Computed values

Formula	Space group	Method	Result
SrSnS2	Pmn21	r2SCAN+rVV10 shifted to the HSE06 gap	refractive index at long wavelengths 3.09; electronic permittivity 9.57; refractive index at 589 nm 3.33; birefringence at long wavelengths 0.555; birefringence at 589 nm 0.545; onset of direct absorption at 1 per μm 1.11 eV
AgHg(SO4)2	C2/m	r2SCAN shifted to the HSE06 gap	refractive index at long wavelengths 2.13; electronic permittivity 4.52; refractive index at 589 nm 1.97; birefringence at long wavelengths 0.431; birefringence at 589 nm 0.699; onset of direct absorption at 1 per μm 1.78 eV
AgAuF6K2	No. 139	r2SCAN shifted to the HSE06 gap	refractive index at long wavelengths 2.67; electronic permittivity 7.14; birefringence at long wavelengths 1.303; birefringence at 589 nm 0.978; onset of direct absorption at 1 per μm 1.10 eV; computed onset above band gap 0.14 eV
AgAl5S8	No. 216	r2SCAN shifted to the HSE06 gap	refractive index at long wavelengths 2.43; electronic permittivity 5.93; refractive index at 589 nm 2.55; onset of direct absorption at 1 per μm 2.60 eV; computed onset above band gap 0.21 eV; onset of direct absorption at 10 per μm 4.72 eV
Al6F34Na2Sr7	No. 12	r2SCAN shifted to the HSE06 gap	refractive index at long wavelengths 1.43; electronic permittivity 2.04; refractive index at 589 nm 1.43; birefringence at long wavelengths 0.007; birefringence at 589 nm 0.008; Abbe number 120
SrCa3Se4	Cmmm	r2SCAN+rVV10 shifted to the HSE06 gap	refractive index at long wavelengths 2.23; electronic permittivity 4.98; refractive index at 589 nm 2.34; birefringence at long wavelengths 0.001; birefringence at 589 nm 0.001; Abbe number 15
PuTiF6	P-1	r2SCAN+U shifted to the HSE06 gap	refractive index at long wavelengths 1.55; electronic permittivity 2.41; refractive index at 589 nm 1.58; birefringence at long wavelengths 0.045; birefringence at 589 nm 0.055; Abbe number 22
Tl2MnCrS4	Fddd	r2SCAN+rVV10 shifted to the HSE06 gap	refractive index at long wavelengths 2.72; electronic permittivity 7.38; refractive index at 589 nm 3.39; birefringence at long wavelengths 0.228; birefringence at 589 nm 1.452; onset of direct absorption at 1 per μm 1.59 eV